{"compound": "SnPd₂Sc", "system": "(101̄0)-oriented film, thickness ≈ 12 Å, indices referred to the ordered cell", "method": "PBEsol", "work function [eV]": 3.90}
{"compound": "(101) Th₂Ge surface", "space_group": "I4/mcm, tetragonal", "system": "4.6-Å-thick slab", "method": "r²SCAN", "work function [eV]": 3.27}
{"compound": "Hf2Ni4ZnAl", "space_group": "P-3m1", "system": "(10-10) surface, 7.0 Å film", "method": "r2SCAN+rVV10", "work function [eV]": 3.97}
{"compound": "(100) Ru₂BaGe₂ surface", "space_group": "Fddd, orthorhombic", "system": "7.9-Å-thick slab", "method": "r2SCAN+SOC", "work function [eV]": 3.66}
{"compound": "(112̄0) AuYSi surface", "space_group": "P6₃mc, hexagonal", "system": "6.4-Å-thick slab", "method": "HISS+SOC", "work function [eV]": 4.33}
{"compound": "(110) Cr₅V₃ surface", "space_group": "P4/mmm, tetragonal", "system": "6.1-Å-thick slab", "method": "LDA", "work function [eV]": 4.77}
{"compound": "(112̄0) CoHfYAs₂ surface", "space_group": "P6₃mc, hexagonal", "system": "8.0-Å-thick slab", "method": "r²SCAN", "remark": "doubtful", "work function [eV]": 3.73}
{"compound": "MnPt2Zn8", "space_group": "Immm", "system": "(010) surface, 7.0 Å film", "method": "PBEsol", "remark": "not the ground state", "work function [eV]": 4.41}
{"compound": "(112̄0) Ti₅Mg surface", "space_group": "P6̄m2, hexagonal", "system": "7.3-Å-thick slab", "method": "r²SCAN", "work function [eV]": 3.39}
{"compound": "(101) Sn₄Cu surface", "space_group": "P4/nbm, tetragonal", "system": "6.4-Å-thick slab", "method": "r2SCAN+SOC", "work function [eV]": 4.24}
{"compound": "(110) AlIn₄Mg₅ surface", "space_group": "P4/mmm, tetragonal", "system": "4.5-Å-thick slab", "method": "r²SCAN", "work function [eV]": 3.79}
{"compound": "(110) Mg₄Sr surface", "space_group": "I4/m, tetragonal", "system": "5.1-Å-thick slab", "method": "r2SCAN+SOC", "work function [eV]": 3.69}
{"compound": "(110) Mn₄WNb₅ surface", "space_group": "P4/mmm, tetragonal", "system": "4.3-Å-thick slab", "method": "PBEsol", "work function [eV]": 4.39}
{"compound": "(110) W₃Nb surface", "space_group": "Fm3̄m, cubic", "system": "4.5-Å-thick slab", "method": "PBEsol", "work function [eV]": 4.51}
{"compound": "(101̄1) Al₂Y₄La surface", "space_group": "R3̄m, rhombohedral", "system": "4.5-Å-thick slab", "method": "HSE06", "work function [eV]": 3.17}
{"compound": "(001) Hägg carbide χ-Fe₅C₂ surface", "system": "7.3-Å-thick slab", "method": "PBEsol", "work function [eV]": 4.59}
{"compound": "BaAs3", "space_group": "P21/c", "system": "(010) surface, 15.7 Å film", "method": "PBEsol+D3(BJ)", "work function [eV]": 3.90}
{"compound": "ZnSr", "system": "(001)-oriented film, ~12 Å thick, outermost Zn replaced by Si", "method": "PBEsol", "remark": "doubtful: the cells may differ in a second way, such as a distortion that only some of them made, so their differences needn't come from the stated change", "work function [eV]": 2.38}
{"compound": "ZrMn₂Ge₂", "system": "(100)-oriented film, thickness ≈ 8 Å, indices referred to the ordered cell", "method": "AM05", "work function [eV]": 4.05}
{"compound": "(100) BiIn₅Mg₂ surface", "space_group": "Pbam, orthorhombic", "system": "6.8-Å-thick slab", "method": "r²SCAN", "remark": "doubtful: the cells may differ in a second way, such as a distortion that only some of them made, so their differences needn't come from the stated change", "work function [eV]": 4.10}
{"compound": "(001) BiRuO₄ surface", "space_group": "P2₁/c, monoclinic", "system": "3.7-Å-thick slab", "method": "r²SCAN", "work function [eV]": 5.04}
{"compound": "(010) Al₃Cu₂NiHfSc₂ surface", "space_group": "Amm2, orthorhombic", "system": "17.9-Å-thick slab", "method": "r2SCAN+rVV10", "work function [eV]": 3.68}
{"compound": "In₂Pd₄Ca", "system": "(100)-oriented film, thickness ≈ 8 Å, indices referred to the ordered cell", "method": "HISS", "work function [eV]": 4.28}
{"compound": "PoSbBr", "space_group": "P3m1, trigonal", "system": "2D sheet, 4-layer slab", "method": "r2SCAN+D3(BJ)", "remark": "doubtful", "work function [eV]": 6.57}
{"compound": "(100) ScY₄La₄ surface", "space_group": "I4/mmm, tetragonal", "system": "10.6-Å-thick slab", "method": "r²SCAN", "work function [eV]": 2.97}
{"compound": "ScTaRuFe", "space_group": "F-43m", "system": "(110) surface, 6.6 Å film", "method": "LDA", "remark": "doubtful", "work function [eV]": 4.51}
{"compound": "(101̄1) Au₂Ti₂C surface", "space_group": "R3̄m, rhombohedral", "system": "7.9-Å-thick slab", "method": "r²SCAN", "work function [eV]": 3.72}
{"compound": "(001) Ga₂Pt₄Sr surface", "space_group": "P4₂/mnm, tetragonal", "system": "4.0-Å-thick slab", "method": "PBEsol", "work function [eV]": 4.03}
{"compound": "(100) Cu₂SiTe₃ surface", "space_group": "Imm2, orthorhombic", "system": "6.3-Å-thick slab", "method": "vdW-DF3-opt1", "work function [eV]": 5.21}
{"compound": "(112̄0) Sn₂CdPb₂S₅ surface", "space_group": "R3̄m, rhombohedral", "system": "6.1-Å-thick slab", "method": "LDA", "work function [eV]": 4.78}
{"compound": "(112̄0) Sn₂Au₂LaBa surface", "space_group": "P3̄m1, trigonal", "system": "9.6-Å-thick slab", "method": "r²SCAN", "work function [eV]": 3.58}
{"compound": "Rh2In3", "system": "(0001) film, about 11 Å thick", "method": "PBEsol", "work function [eV]": 4.38}